PBEsol run on monoclinic AuBi2S3F [#11] finished: Au-site bond length averaged over the 8 nearest neighbours = 2.956 Å